Calculated properties

[a learned potential (on structures that it relaxed and DFT didn't)] Zn3V2O8 (space group Cmce), ion: H, by: interstitial, directions: 3: MLFF-predicted migration energy E_m for 3D diffusion of H_i = 0.903 eV